Calculated properties

With PET-OMat-S (machine-learned potential), we obtain for cubic CuFe4Hf [F-43m] a lowest optical phonon at the zone centre (negative if imaginary) of 138.1 cm⁻¹.
With HSE, we obtain for monoclinic GaIn2P2As [Cm] a lattice constant a of 13.64 Å, a lattice constant b of 4.100 Å, a lattice constant c of 5.832 Å, a density of 4.907 g/cm³, a mean distance to the nearest neighbour of 2.451 Å and a β of the conventional cell of 115.2 °.
With HSE, we obtain for cubic Zn4P6N12O [I-43m] a calculated band gap of 4.62 eV.
Calculations on Hg4Mg2SeTe5 [Cm] with r²SCAN yield a hole mass (harmonic mean over directions) of 0.105 m_e.
Calculations on rhombohedral Sc2SbAs [R-3m] with OFR2 yield a formation energy of -1.27 eV per atom.
Calculations on rhombohedral B5N2PAs2 [R3m] with r²SCAN yield a formation energy of -0.08 eV per atom.
Calculations on cubic CoRhMnGe [F-43m] ([111] axis strained uniaxially by +1%) with GGA-PBEsol yield a density of states within about 0.2 eV of the Fermi level of 0.278 states/eV per atom, a mean Fermi velocity of 5.857 10⁵ m/s, a spin polarisation near the Fermi level of 87.16 %, a largest spin moment on one atom of 3.328 μB, a magnetocrystalline anisotropy (positive for an easy axis) of 0.009 meV/atom and a magnetocrystalline anisotropy per volume (positive for an easy axis) of 0.109 MJ/m³.
Calculations on C4Br4S3 [P-1] (at 3 GPa) with DFT-LDA yield an electron effective mass of 1.28 electron masses.
With PET-OMAD-S (machine-learned potential), we obtain for monoclinic Al6Ta [C2/m] a shear modulus (Hill average) of 45.93 GPa, a Young's modulus (Hill average) of 118.9 GPa, a Poisson's ratio (Hill average) of 0.294, a longitudinal speed of sound in a polycrystal of 5.628 km/s, a transverse speed of sound in a polycrystal of 3.038 km/s and an elastic Debye temperature of 397.9 K.
Calculations on rhombohedral FeLa2LiO6 [R-3] (+1.5% [0001] uniaxial strain, lateral dimensions fixed) with HISS (remark: not the ground state) yield a magnetic moment of 0.30 μB per atom.
With r2SCAN+rVV10, we obtain for monoclinic MnLiNaS2 [Cm] a formation energy of -1.38 eV per atom.
With BEEF-vdW, we obtain for Fe3Cu [Pm-3m] (remark: doubtful) a volume of 12.0 Å³ per atom.